With DFT (r2SCAN), we obtain for rhombohedral IrCo$_3$Cu$_4$Te$_8$ (R$\bar{3}$m) a calculated band-gap energy of 0.00 eV. With hybrid DFT (HSE06), we obtain for monoclinic ScAu$_2$LaO$_4$ (C2/m) a calculated band-gap energy of 3.32 eV.